Simulation summary

Task: estimate the vdW-DF-C09 result for a neutral missing antimony atom (next to 1 Al and 3 In) in ordered In0.5Al0.5As0.625Sb0.375 [No. 8] (32 atoms per supercell, pure elements as reference) (remark: doubtful: it includes the strain energy of another functional's geometry).
Answer: formation energy 1.84 eV

Q: What does HISS give for the (110) Hf2MoPd surface [No. 123] (slab thickness = 7.0 Å)?
A: The density of states within about 0.2 eV of the Fermi level is 0.544 states/eV per atom.

Q: What does MS0 give for the (110) Cs2SeCl6 surface [No. 225] (slab thickness = 3.6 Å) (remark: doubtful: it includes the strain energy of another functional's geometry)?
A: The surface energy is 0.13 J/m2.

Q: What does DFT (r2SCAN) give for Cr substituting for Si in A15 Nb3Si [Pm-3n] (1 in 8)?
A: The lattice constant a is 5.098 Å, the mean distance from the doped site to its 12 nearest neighbours is 2.850 Å and the change in volume per atom is -0.024 %.

Q: What does hybrid DFT (HSE06) give for the (010) ordered Hg0.2Zn0.8Se0.2Te0.8 surface [No. 8] (slab thickness = 4.3 Å)?
A: The surface energy is 0.18 J/m2.

Task: estimate the vdW-DF2 result for In substituting for Cd (site 2 of 2) in Be2Cd2Zn3S7 [Cm] (1 in 6) (remark: doubtful: the moment doesn't fit the electron count, so bands are partly filled on this k-mesh).
Answer: net spin moment of the cell 0.891 μB and largest spin moment on one atom 0.223 μB

Q: What does DFT (r2SCAN) give for a neutral sodium-on-bismuth antisite defect in NaSc2BiO6 [No. 146] (cell size N_atoms = 40)?
A: The net spin moment of the cell is 4 μB and the largest spin moment on one atom is 0.809 μB.

Task: estimate the BEEF-vdW result for an atomically thin sheet of Ca2FeO3Br [No. 129] (layer number N = 1) (remark: not the ground state).
Answer: magnetic moment 0.62 μB/atom

Task: estimate the r²SCAN+D3(BJ) result for a neutral missing gallium atom (site 2 of 3) in Ga6PAs5 [No. 5] (cell size N_atoms = 36).
Answer: calculated widest gap near the Fermi level 1.097 eV and calculated gap between filled and empty levels 0.000 eV

Q: What does rVV10 give for phosphorus substituting for selenium (site 1 of 4) in 4Ha-TaSe2 (1/24 substitution)?
A: The density of states within about 0.4 eV of the Fermi level is 0.688 states/eV per atom.

Task: estimate the HSE12 result for Ba5Bi2O2 [No. 12].
Answer: calculated smallest direct gap 1.653 eV

Q: What does r²SCAN+rVV10 give for Cu substituting for B in Mg3BN3 [P63/mmc] (1 in 6)?
A: The calculated widest gap near the Fermi level is 1.632 eV and the calculated gap between filled and empty levels is 0.207 eV.